Simulation summary

Q: What does PBEsol (partly with r²SCAN force constants) + T-matrix and Boltzmann transport give for the S_O defect in rutile tin dioxide (P42/mnm, tetragonal) (charge state 0, defect concentration 1×10²⁰ cm⁻³, orientational average) (remark: the same calculation in r2SCAN missed its lab check)?
A: The k_L (T = 300 K, boundary scattering length 20 nm) is 9.28 W/m·K, the k_L (T = 300 K, boundary scattering length 100 nm) is 16.0 W/m·K and the k_L (T = 300 K, boundary scattering length 1000 nm) is 23.8 W/m·K.